DFT results

r2SCAN+rVV10 gives hexagonal molybdenum disulfide (0001) with a magnesium(0001) overlayer, fit 2 a minimum atom–atom distance between film and substrate of 2.64 angstrom and an interface dipole potential of -0.949 eV.
r2SCAN+rVV10 with HSE06 band edges predicts that Fm-3m Au(110) on P-1 Fe3Al2Si3(001) (remark: this method failed a lab check: a barrier's change between two metals on one substrate) has an n-type Schottky barrier height of 0.818 eV and a p-type Schottky barrier height of 0.187 eV.
r2SCAN+rVV10 predicts that CdZnTe2(001) [zincblende (100)] with a tetragonal lead titanate (100) overlayer has an ideal work of separation of 0.627 J m⁻², a minimum atom–atom distance between film and substrate of 1.99 angstrom and an interface dipole potential of -0.919 eV.
r2SCAN+rVV10 with HSE06 band edges gives the La2BiO2(103)/hexaindium heptasulfide (001) interface (remark: this method failed a lab check: a barrier's change between two metals on one substrate) an n-type Schottky barrier height of 0.00908 eV and a p-type Schottky barrier height of 0.696 eV.
HSE06 with spin-orbit coupling where it matters, averaged at 300 K, over all directions gives chalcopyrite BeSiAs2 (space group I-42d) an average hole effective mass (HSE06) of 0.38 m_0.
r²SCAN gives BaS2Zn(001) surface (space group #62) a specific surface energy of 0.59 J m⁻².
r2SCAN+rVV10 gives Imm2 SrSi6N8(110) on P42/mnm TiO2(100), fit 2 an ideal work of separation of 2.74 J m⁻², a minimum atom–atom distance between film and substrate of 1.65 angstrom and an interface dipole potential of 0.216 eV.
r2SCAN+rVV10 predicts that BaNb4O6(001) with an YGe3(001) overlayer has an ideal work of separation of 1.41 J m⁻², a minimum atom–atom distance between film and substrate of 2.34 angstrom and a contact potential difference Φ(YGe3) − Φ(BaNb4O6) of 0.957 eV.
r2SCAN+rVV10 predicts that calcium uranate (11-20) with a hafnium triselenide (001) overlayer has an ideal work of separation of 0.443 J m⁻², a minimum atom–atom distance between film and substrate of 3.16 angstrom and an interface dipole potential of -0.120 eV.
r2SCAN+rVV10 predicts that trigonal lanthanum oxide (0001) with a Nb5B6(010) overlayer (remark: this method failed a lab check: work of separation) has an ideal work of separation of 2.26 J m⁻².
r2SCAN+rVV10 gives monolayer lead iodide stacked on monolayer MoSeTe a binding energy between the layers of 11.7 meV/Å^2, a vdW gap width of 3.87 angstrom and an interface dipole energy of -0.0218 eV.
r2SCAN+rVV10 predicts that R-3m SmSI(0001) on P21/m PbTi3O7(001) has an ideal work of separation of 0.262 J m⁻², a minimum atom–atom distance between film and substrate of 3.28 angstrom and an interface dipole potential of -0.153 eV.
r2SCAN+rVV10 predicts that P4/mmm MnIr(110) on Pnma Sb2S3(100) has a minimum atom–atom distance between film and substrate of 2.23 angstrom and an interface dipole potential of -0.549 eV.
r2SCAN+rVV10 gives lithium oxide (111) with an AlInN2(010) [wurtzite (10-10)] overlayer an ideal work of separation of 1.52 J m⁻², a minimum atom–atom distance between film and substrate of 1.91 angstrom and an interface dipole potential of 2.79 eV.
r2SCAN+rVV10 predicts that Mo5Ge3(110) with an yttrium diboride (10-11) overlayer, fit 3 has an ideal work of separation of 3.35 J m⁻², a minimum atom–atom distance between film and substrate of 2.24 angstrom and a contact potential difference Φ(YB2) − Φ(Mo5Ge3) of -1.33 eV.
r2SCAN+rVV10 gives ordered BaHf0.5Ti0.5O3 (space group #99) an adhesion energy per unit area on Ag(111) calculated with r2SCAN+rVV10 of 0.84 J m⁻² and a Wad/W_coh with Ag(111) (r²SCAN+rVV10) of 0.36.
r2SCAN+rVV10 with HSE06 band edges predicts that the Ta2Ni(101)/InGaAs2(100) [zincblende (110)] interface (remark: this method failed a lab check: a barrier's change between two metals on one substrate) has an n-type Schottky barrier height of 0.0464 eV and a p-type Schottky barrier height of 0.513 eV.
r2SCAN+rVV10 predicts that monolayer tin diselenide stacked on monolayer palladium disulfide has a binding energy between the layers of 14.4 meV/Å^2, a vdW gap width of 3.29 angstrom and an interface dipole energy of 0.0397 eV.
r2SCAN+rVV10 predicts that iron diarsenide (010) with a gold(111) overlayer (remark: this method failed a lab check: work of separation) has an ideal work of separation of 1.69 J m⁻².
r2SCAN+rVV10 with HSE06 band edges predicts that the magnesium silicide (110)/rhombohedral lanthanum aluminate (10-14) heterointerface has a valence-band edge of Mg2Si above that of LaAlO3 of 4.25 eV and a conduction-band edge of Mg2Si above that of LaAlO3 of -0.458 eV.
r²SCAN predicts that an IrMg/zirconia stack (remark: a learned potential made the glass; this method failed a lab check: effective work function on HfO₂) has an effective gate work function φm,eff of 3.65 eV.
r2SCAN+rVV10 gives magnesium silicon nitride (010) with a strontium oxide (100) overlayer an ideal work of separation of 1.95 J m⁻², a minimum atom–atom distance between film and substrate of 1.81 angstrom and an interface dipole potential of -4.32 eV.
r2SCAN+rVV10 gives rubidium chloride (100) with a platinum(111) overlayer a minimum atom–atom distance between film and substrate of 2.63 angstrom and an interface dipole potential of 1.98 eV.
r²SCAN gives Re3Ta on amorphous HfSiO4 (remark: a learned potential made the glass; this method failed a lab check: effective work function on HfO₂) an effective gate work function φm,eff of 4.28 eV.